We ran DD-PBE0 on HSE06 geometries on Os incorporated on the Al sublattice in AlN (charge -2, spin 3/2, about C3v symmetry, nucleus: Al with 4 N at 1.83 to 1.91 Å, 3.36 Å from the atom with the most spin, mean of 3 alike) (remark: the isotropic part lacks core polarization) and found that its isotropic ²⁷Al hyperfine coupling a is 5.25 MHz and its axial ²⁷Al hyperfine coupling b (A∥ = a + 2b) is 0.47 MHz.
When a vacant O site complexed with F incorporated on the O sublattice in theta-Al2O3 (C2/m) (charge 0, spin 1/2, on the O site with 3 Al at a mean 1.83 Å and the O site with 3 Al at a mean 1.79 Å, about C1 symmetry, nucleus: Al with 2 O at 1.82 to 1.85 Å and 1 Al at 2.46 Å, with the most spin) is calculated with HSE06 (remark: the isotropic part lacks core polarization), the isotropic ²⁷Al hyperfine coupling a is 13.7 MHz and the axial ²⁷Al hyperfine coupling b (A∥ = a + 2b) is 33.6 MHz.